Ta₆RhS₂ [I4/mmm], (0 0 1) face / rev-vdW-DF2 / work function Φ 4.23 eV
FeNi₃ [Cmmm] / r2SCAN / surface energy weighted by Wulff facet area fractions 2.34 J m⁻² / particle flatness (Wulff model) 1 / crystal elongation from the Wulff construction 1.02 / equilibrium morphology sphericity 0.93 / formation energy ΔEf for a 5 nm crystallite 0.113 eV/atom
InSbO₄ [I4₁md] / r2SCAN+rVV10 / heat of formation -1.75 eV/atom
Ni₃Ga₂Al [Cmmm] / PBEsol / total magnetic moment per atom 0.00 μB per atom
ZrTe₃ [P2₁/m] / r2SCAN+D4 / layer exfoliation energy 18.7 meV/Å^2 / non-dispersion part of the exfoliation energy 7 meV/Å^2
Co4P3S [Pm] / r2SCAN+rVV10 / bulk modulus K 175 GPa
PbTi14Sn4TcO40 [P-1] / r2SCAN / bulk modulus K 193 GPa
Cu₂O [Aem2], (1 0 0) face / r2SCAN+U / surface energy γ 1.01 J m⁻²
Hf₄MoGe₃ [I4/mcm], (4 1 1) face / r2SCAN / work function Φ 3.87 eV
Er5Pd2Cu2 [I4/mmm] / r2SCAN / average volume per atom 21.5 A^3/atom
W₆Re₂PtC₇ [P-3m1] / r2SCAN / surface energy of the most stable facet and termination in the C-rich limit 1.84 J m⁻² / work function Φ for the most stable facet and termination at the C-rich limit 5.56 eV
ScNiP [Pnma], (1 0 1) face, ISPIN = 1 / r2SCAN / work function Φ 3.12 eV
Hf2TaPbB4 [Immm], (001) surface / r2SCAN / work function Φ 4.39 eV
NaB6 [P6/mmm] / r2SCAN / D_calc 1.79 g/cm³ / signed distance to the hull of all other phases (positive above) 188 meV atom⁻¹ / DOS at the Fermi level 0.28 per eV per atom [measured: NaB6 (phase not stated): density 2.12 g/cm³ (300 K, pycnometric)]
Sr₂Ga₂Se₅ [Pbca] / the study of doping limits (r2SCAN+rVV10, against HSE06's band edges) / p-type doping limit relative to the valence band maximum -0.24 eV / CBM energy minus n-type Fermi-level pinning energy 0.66 eV / larger of the doping-limit offsets EC − E_lim(n) and E_lim(p) − EV 0.66 eV
SrCa₂SnTe₄ [I4/mmm], (0 0 1) face / r2SCAN / surface energy γ 0.30 J m⁻²
BaCd₂O₃ [Immm], (0 0 1) face / r2SCAN / surface energy γ 0.82 J m⁻²
Bi₃GeVMoO₁₂ [P1] / r2SCAN / calculated min. direct gap 2.45 eV
Sc3Ti2Ge3 [Pnma], (011) surface / r2SCAN / work function Φ 3.49 eV
TiO₂ [Cm], (0 0 1) face / r2SCAN / surface energy γ 0.38 J m⁻² [measured: TiO2 (rutile, P42/mnm): mean surface energy 2.2 J/m² (anhydrous surface)]
Nb2CoAl3 [Pmna] / r2SCAN / average volume per atom 14.8 A^3/atom
FeNiSi4 [I41/amd] / r2SCAN / heat of formation -0.29 eV/atom
Ga2SiO5 [Pnnm] / r2SCAN / G-modulus 73 GPa / Young's modulus 188 GPa
LaIn₂ [Imma], (1 0 3) face / r2SCAN / surface energy γ 0.78 J m⁻²
Ba2O [Ibam], (130) surface / r2SCAN+rVV10 / surface energy γ 0.29 J m⁻²
Ac₂GaAlO₆ [Fm-3m] / PBEsol / G-modulus 119 GPa / Young's modulus 297 GPa
Sr₃Ge₂As₄ [P-1] / PBEsol / bulk modulus K 45 GPa
K₂BiS₂ [P-1] / r2SCAN+rVV10 / D_calc 3.61 g/cm³ / cohesive energy Ec 3.10 eV/atom
Cs2Mg2CdS4 [Ibam] / HSE06 / calculated band gap 3.88 eV
Hf₂MoC₃ [P6₃/mmc] / r2SCAN / D_calc 11.67 g/cm³ / cohesive energy Ec 7.65 eV/atom / DOS at the Fermi level 0.018 per eV per atom
Lu6MgPt7 [R-3], (3-1-21) surface / r2SCAN / work function Φ 3.55 eV
Ta₅C₃N [Cm], Cu in dilute solid solution / r2SCAN / solution enthalpy ΔH_sol of copper 2.18 eV / Cu solution enthalpy at saturation 2.18 eV / volume change per Cu solute atom 0.1 Å³ / heat of solution at saturation minus that from the element 0.00 eV